DFT results

According to r²SCAN, an O atom (bonded to 1 In and 2 Ga at 1.81 to 2.14 Å) in amorphous InGaZnO4 of low density (5.53 g/cm³) (defect-free, quenched sample 1) (remark: such values missed their lab check; a learned potential made the glass) has an oxygen-17 quadrupolar coupling C_Q of 4.49 MHz and a quadrupolar asymmetry parameter η_Q of 0.43.
According to HSE06 on r²SCAN geometries, an O atom (bonded to 2 In and 2 Zn; 3.28 Å from the defect) at an O vacancy (charge 0; the missing O was bonded to 3 In and 1 Zn; nearest metals In at 1.5 Å, Zn at 1.8 Å, In at 2.3 Å, In at 2.9 Å and Zn at 3.3 Å) in amorphous 5:1:6 indium-gallium-zinc oxide (remark: such values missed their lab check; a learned potential made the glass) has an oxygen-17 quadrupolar coupling C_Q of -2.53 MHz.